Computed values

r2SCAN meta-GGA gives Ba2Zn4Ge3Si (P-4m2) an elastic constant (C11) of 100 GPa, an elastic constant (C12) of 39.4 GPa, an elastic constant (C13) of 43.8 GPa, an elastic constant (C33) of 103 GPa, an elastic constant (C44) of 50.9 GPa and an elastic constant (C66) of 40.7 GPa. r2SCAN meta-GGA predicts that LaPt2Si (Cmcm) has an elastic constant (C11) of 175 GPa, an elastic constant (C12) of 110 GPa, an elastic constant (C13) of 94.0 GPa, an elastic constant (C22) of 186 GPa, an elastic constant (C23) of 131 GPa and an elastic constant (C33) of 182 GPa. r2SCAN meta-GGA predicts that RbZn4As3 (P4/mmm) has an elastic constant (C11) of 102 GPa, an elastic constant (C12) of 12.5 GPa, an elastic constant (C13) of 18.0 GPa, an elastic constant (C33) of 53.9 GPa, an elastic constant (C44) of 15.4 GPa and an elastic constant (C66) of 16.6 GPa. r2SCAN meta-GGA gives Zr2Zn2Sn (Cmmm) an elastic constant (C44) of 45.5 GPa, an elastic constant (C55) of 81.7 GPa and an elastic constant (C66) of 85.3 GPa. r2SCAN+U predicts that Zn3Fe2Al4O12 (C2/m) has an elastic constant (C46) of -26.5 GPa. r2SCAN meta-GGA gives MgRu6Ga5 (Immm) an elastic constant (C11) of 342 GPa, an elastic constant (C12) of 144 GPa, an elastic constant (C13) of 108 GPa, an elastic constant (C22) of 280 GPa, an elastic constant (C23) of 149 GPa and an elastic constant (C33) of 340 GPa. r2SCAN+U gives LaNiO2 (P4/mmm) an elastic constant (C11) of 319 GPa, an elastic constant (C12) of 135 GPa, an elastic constant (C13) of 64.7 GPa, an elastic constant (C33) of 257 GPa, an elastic constant (C44) of 43.4 GPa and an elastic constant (C66) of 95.1 GPa. r2SCAN meta-GGA gives Hf2SeS2 (Immm) an elastic constant (C11) of 153 GPa, an elastic constant (C12) of 19.7 GPa, an elastic constant (C13) of 73.7 GPa, an elastic constant (C22) of 293 GPa, an elastic constant (C23) of 20.1 GPa and an elastic constant (C33) of 126 GPa. r2SCAN meta-GGA gives BaMg4Ge2 (P42/mnm) an elastic constant (C11) of 82.9 GPa, an elastic constant (C12) of 29.7 GPa, an elastic constant (C13) of 23.1 GPa, an elastic constant (C33) of 99.6 GPa, an elastic constant (C44) of 32.8 GPa and an elastic constant (C66) of 28.3 GPa. r2SCAN+rVV10 predicts that K3CrS4 (Fmm2) (remark: elastically unstable) has an elastic constant (C44) of -1.6 GPa, an elastic constant (C55) of 12.6 GPa and an elastic constant (C66) of 17.0 GPa. r2SCAN+rVV10 predicts that C9H8MnO8 (P-1) has an elastic constant (C45) of -3.5 GPa, an elastic constant (C46) of 0.3 GPa and an elastic constant (C56) of 1.7 GPa. r2SCAN meta-GGA predicts that La2YInO6 (P21/c) has an elastic constant (C46) of 4.4 GPa. r2SCAN+rVV10 predicts that CrH16C8O2Br2 (P-1) has an elastic constant (C44) of 17.8 GPa, an elastic constant (C55) of 6.0 GPa, an elastic constant (C66) of 9.1 GPa, an elastic constant (C14) of -0.3 GPa, an elastic constant (C15) of 0.2 GPa and an elastic constant (C16) of -1.1 GPa. r2SCAN meta-GGA predicts that ScSbO4 (Cmmm) has an elastic constant (C11) of 482 GPa, an elastic constant (C12) of 15.9 GPa, an elastic constant (C13) of 155 GPa, an elastic constant (C22) of 326 GPa, an elastic constant (C23) of 107 GPa and an elastic constant (C33) of 427 GPa. r2SCAN meta-GGA gives LaRuAl4 (Pmma) an elastic constant (C44) of 68.4 GPa, an elastic constant (C55) of 52.2 GPa and an elastic constant (C66) of 82.8 GPa. r2SCAN+U+rVV10 predicts that Co2MnO6 (P-1) has an elastic constant (C11) of 363 GPa, an elastic constant (C12) of 42.0 GPa, an elastic constant (C13) of 67.0 GPa, an elastic constant (C22) of 88.2 GPa, an elastic constant (C23) of 93.5 GPa and an elastic constant (C33) of 164 GPa.